{"compound": "Cd6S4SeTe", "space_group": "R3, no. 146", "system": "neutral S vacancy (VS) (site 1 of 2), 24-atom simulation cell", "method": "r²SCAN", "average displacement of first-nearest-neighbor atoms away from the defect site [Å]": -0.032, "largest displacement magnitude among host-lattice atoms [Å]": 0.719}
{"compound": "Hg3Cd2Te5", "space_group": "Imm2, no. 44", "method": "r²SCAN", "E_f [eV atom⁻¹]": -0.34}
{"compound": "Pd5Pt", "space_group": "P-6m2, no. 187", "method": "PET-OMAD-S (machine-learned potential)", "atomic volume [Å^3/atom]": 14.7}
{"compound": "Ni3Ir2Ru5", "space_group": "P3m1, no. 156", "method": "OFR2", "near-Fermi-level density of states (DOS, window half-width ≈ 0.4 eV) [states/eV per atom]": 1.137, "spin polarization P close to the Fermi level [%]": -19.42, "maximum atom-resolved spin moment [μB]": 0.626}